First-principles data

monoclinic hafnium oxide, H in an interstitial position, M_tot = 1 μ_B at q = 0, M_tot = 0 μ_B at q = -1
functional: HISS
remark: one charge is never the lowest (negative U); the host also self-traps holes; such values missed their lab check
vertical emission energy if radiative (hole capture at charge -1): 1.43 eV
vertical photoionization energy (hole release from charge 0): 5.43 eV